DFT results

The reaction O-[C3H9Si]* + Mo(NMe2)4 → O-Mo(NMe2)3* + [C3H9Si]NMe2 (Mo(NMe2)4 = tetrakis(dimethylamido)molybdenum) at a full inhibitor layer of (dimethylamino)trimethylsilane (bound by SiMe3(NMe2) + H* → SiC3H9* + C2H7N; 2.7 per nm²), less one molecule per cell, on amorphous Al2O3 with 7.2 OH/nm² (10 Pa gas pressure, 1.11 nm² cell) was studied in transition-state theory on rev-vdW-DF2//r2SCAN+rVV10 (remark: not checked against measurements; an unconfirmed saddle; one patch of a glass that a learned potential made; the separated products may be too high; the slab has a lower form; with estimated vibrations), where its log10 of net reaction events per site per second at 150 °C, disregarding competing reactions equals -20.9, its log10 of net reaction events per site per second at 250 °C, disregarding competing reactions equals -17.8 and its log10 of net reaction events per site per second at 350 °C, disregarding competing reactions equals -15.6.
The reaction O-H* + Mo(NMe2)4 → O-Mo(NMe2)3* + HNMe2 (Mo(NMe2)4 = tetrakis(dimethylamido)molybdenum) on amorphous SiO2 with 4.1 OH/nm² (10 Pa gas pressure, 1.45 nm² cell) was studied in transition-state theory on r2SCAN+rVV10 (remark: this method missed its lab check on sticking probabilities; a structure isn't fully relaxed; an upper limit; no saddle was found; one patch of a glass that a learned potential made; the slab has a lower form), where its log10 of net reaction events per site per second at 150 °C, disregarding competing reactions equals 4.2, its log10 of net reaction events per site per second at 250 °C, disregarding competing reactions equals 4.1, its log10 of net reaction events per site per second at 350 °C, disregarding competing reactions equals 4.1 and its log10 of net reaction events per site per second at 450 °C, disregarding competing reactions equals 4.1.
Within transition-state theory on rev-vdW-DF2//r2SCAN+rVV10, the reaction Ru(tmm)(CO)3 → C7H5O3Ru* + H* (by C-H scission; Ru(tmm)(CO)3 = tricarbonyl(trimethylenemethane)ruthenium) at a full inhibitor layer of butanethiol (bound by BuSH → C4H9S* + ½ H2; 5.7 per nm²), less one molecule per cell, on Ru (0001), bare (10 Pa gas pressure, 1.57 nm² cell) (remark: not checked against measurements; an unconfirmed saddle; assumes that the H is carried off; with estimated vibrations) is found to have a log10 of net reaction events per site per second at 150 °C, disregarding competing reactions of -11.2, a log10 of net reaction events per site per second at 250 °C, disregarding competing reactions of -9.3 and a log10 of net reaction events per site per second at 350 °C, disregarding competing reactions of -8.0.
The reaction O-H* + Ru(tmm)(CO)3 → O-Ru(CO)3(tmm·H)* (Ru(tmm)(CO)3 = tricarbonyl(trimethylenemethane)ruthenium) on 4H-SiC(0001) with 1 ML of OH (one atop each surface Si) (10 Pa gas pressure, 0.98 nm² cell) was studied in transition-state theory on r2SCAN+rVV10 (remark: this method missed its lab check on sticking probabilities; on the hexagonally stacked one of this polytype's two terraces; the product can fall back, so it assumes a further step that takes 1 s; with estimated vibrations), where its log10 of net reaction events per site per second at 150 °C, disregarding competing reactions equals -20.8, its log10 of net reaction events per site per second at 250 °C, disregarding competing reactions equals -19.3, its log10 of net reaction events per site per second at 350 °C, disregarding competing reactions equals -18.2 and its log10 of net reaction events per site per second at 450 °C, disregarding competing reactions equals -17.5.
Within transition-state theory on optB88-vdW//r2SCAN+rVV10, the reaction SiMe2(nOct)(NMe2) → C12H28NSi* + H* (by C-H scission; SiMe2(nOct)(NMe2) = (dimethylamino)dimethyl(octyl)silane) on Cu (111), bare (10 Pa gas pressure, 1.48 nm² cell) (remark: r2SCAN+rVV10 missed its lab check on sticking probabilities; assumes that the H is carried off; crowded by its periodic images) is found to have a log10 of net reaction events per site per second at 150 °C, disregarding competing reactions of -2.8, a log10 of net reaction events per site per second at 250 °C, disregarding competing reactions of -0.5, a log10 of net reaction events per site per second at 350 °C, disregarding competing reactions of -1.0 and a log10 of net reaction events per site per second at 450 °C, disregarding competing reactions of -1.4.
Within transition-state theory on ωB97M-V//r2SCAN+rVV10, the reaction OH* + Hacac → acac* + H2O (Hacac = acetylacetone (enol)) on hydroxylated m-ZrO2(-111) with 4.5 × 10¹⁴ bridging OH/cm² (10 Pa gas pressure, 1.33 nm² cell) (remark: r2SCAN+rVV10 missed its lab check on sticking probabilities; an upper limit; no saddle was found; with estimated vibrations) is found to have a log10 of net reaction events per site per second at 150 °C, disregarding competing reactions of 4.4, a log10 of net reaction events per site per second at 250 °C, disregarding competing reactions of 4.4, a log10 of net reaction events per site per second at 350 °C, disregarding competing reactions of 4.3 and a log10 of net reaction events per site per second at 450 °C, disregarding competing reactions of 4.3.
Within transition-state theory on optB88-vdW//r2SCAN+rVV10, the reaction O-H* + Hf(OtBu)4 → O-Hf(OtBu)3* + tBuOH (Hf(OtBu)4 = tetrakis(tert-butoxo)hafnium) at a full inhibitor layer of trimethoxy(propyl)silane (bound by Si(nPr)(OMe)3 + H* → SiC5H13O2* + CH4O; 2.5 per nm²) on amorphous HfO2 with 6.7 OH/nm² (10 Pa gas pressure, 1.19 nm² cell) (remark: not checked against measurements; crowded by its periodic images; from a constrained structure, not a true saddle; one patch of a glass that a learned potential made; the final products' energy is unknown; with estimated vibrations) is found to have a log10 of net reaction events per site per second at 150 °C, disregarding competing reactions of -47.8, a log10 of net reaction events per site per second at 250 °C, disregarding competing reactions of -40.3 and a log10 of net reaction events per site per second at 350 °C, disregarding competing reactions of -35.1.
The reaction [C3H4F3S]* + MoO2Cl2 → Cl* + [C3H4F3S]MoO2Cl at a full inhibitor layer of CF3C2H4SH (bound by CF3C2H4SH + NH2* → C3H4SF3* + NH3; 3.4 per nm²) on a-Si3N4 with an areal density of 4.3 per nm² for NH2 and 4.3 per nm² for NH (10 Pa gas pressure, 1.16 nm² cell) was studied in transition-state theory on r2SCAN+rVV10 (remark: not checked against measurements; from a constrained structure, not a true saddle; its edge-sharing tetrahedra may be unusually reactive; one patch of a glass that a learned potential made; the slab has a lower form; the true top may be higher; with estimated vibrations), where its log10 of net reaction events per site per second at 250 °C, disregarding competing reactions equals 0.9, its log10 of net reaction events per site per second at 400 °C, disregarding competing reactions equals 0.6 and its log10 of net reaction events per site per second at 550 °C, disregarding competing reactions equals 0.5.
Within transition-state theory on optB88-vdW//r2SCAN+rVV10, the reaction OH* + Hacac → acac* + H2O (Hacac = acetylacetone (enol)) on Cu2O(100) with 5.6 bridging OH per nm² (a model of copper's native oxide) (1.43 nm² cell, gas at 10 Pa) (remark: r2SCAN+rVV10 missed its lab check on sticking probabilities) is found to have a log10 of net reaction events per site per second at 150 °C, disregarding competing reactions of -0.2, a log10 of net reaction events per site per second at 250 °C, disregarding competing reactions of -0.3, a log10 of net reaction events per site per second at 350 °C, disregarding competing reactions of -0.3 and a log10 of net reaction events per site per second at 450 °C, disregarding competing reactions of -0.3.
Within transition-state theory on optB88-vdW//r2SCAN+rVV10, the reaction O-H* + MoO2Cl2 → O-MoOCl2(OH)* at a full inhibitor layer of bis(dimethylamino)dimethylsilane (bound by SiMe2(NMe2)2 + H* → SiC4H12N* + C2H7N; 3.1 per nm²), less one molecule per cell, on amorphous Ta2O5 with 4.7 OH/nm² (10 Pa gas pressure, 1.27 nm² cell) (remark: not checked against measurements; one patch of a glass that a learned potential made; other bonds change too; the product can fall back, so it assumes a further step that takes 1 s; the slab has a lower form; with estimated vibrations) is found to have a log10 of net reaction events per site per second at 250 °C, disregarding competing reactions of -6.4, a log10 of net reaction events per site per second at 400 °C, disregarding competing reactions of -8.0 and a log10 of net reaction events per site per second at 550 °C, disregarding competing reactions of -9.1.
The reaction WCl5 → WCl4* + Cl* at a full inhibitor layer of butanethiol (bound by BuSH → C4H9* + S* + ½ H2; 2.7 per nm²) on W (110), bare (10 Pa gas pressure, 1.48 nm² cell) was studied in transition-state theory on optB88-vdW//r2SCAN+rVV10 (remark: not checked against measurements; from a constrained structure, not a true saddle; the adsorbed precursor is ionized, so this holds only at about one per cell; the inhibitors move aside, over an unknown barrier; the product can fall back, so it assumes a further step that takes 1 s; the rate leaves out the wait in a deeper state, so may be far too fast; the top may be a constrained point on the way into the layer; with estimated vibrations), where its log10 of net reaction events per site per second at 250 °C, disregarding competing reactions equals 4.1, its log10 of net reaction events per site per second at 400 °C, disregarding competing reactions equals 3.5 and its log10 of net reaction events per site per second at 550 °C, disregarding competing reactions equals 0.5.
Within transition-state theory on rev-vdW-DF2//r2SCAN+rVV10, the reaction AcOH → OAc* + H* (by O-H scission; AcOH = acetic acid) on non-crystalline RuO2 skin on Ru(0001) carrying 3.8 OH groups per nm² (native oxide of ruthenium, modelled) (10 Pa gas pressure, 1.57 nm² cell) (remark: this method missed its lab check on sticking probabilities; a lower path may exist; its electronic state is in doubt; one patch of a glass that a learned potential made; the product can fall back, so it assumes a further step that takes 1 s; the saddle may be that of another motion; with estimated vibrations) is found to have a log10 of net reaction events per site per second at 150 °C, disregarding competing reactions of 0.2, a log10 of net reaction events per site per second at 250 °C, disregarding competing reactions of -2.0, a log10 of net reaction events per site per second at 350 °C, disregarding competing reactions of -3.9 and a log10 of net reaction events per site per second at 450 °C, disregarding competing reactions of -5.2.